Calculated properties

Compound & Space group & System & Theory & Remark & m$_{e}$* [m_0] \\
\hline
Zn$_{2}$HgBe$_{3}$Te$_{6}$ & No. 156 & - & r2SCAN meta-GGA & - & 0.38 \\
CdMgRb$_{2}$F$_{6}$ & No. 225 & - & r2SCAN meta-GGA & - & 0.55 \\
Zn$_{3}$CdO$_{4}$ & No. 215 & - & WC & doubtful: the gap is so narrow that the bands may be inverted & 0.06 \\
Zn$_{2}$CdS$_{3}$ & No. 119 & +2.25% biaxial strain in (001), no Poisson relaxation & SCAN & - & 0.17 \\
HfBaAs$_{2}$O$_{8}$ & No. 12 & - & mBJ & - & 0.94 \\
HgCd$_{5}$S$_{4}$Se$_{2}$ & No. 5 & - & BEEF-vdW & - & 0.16 \\
MgGeTe$_{2}$ & No. 186 & - & r2SCAN+rVV10 & - & 0.30 \\
K2AgRhH6 & P-3m1 & - & LAK & - & 0.63 \\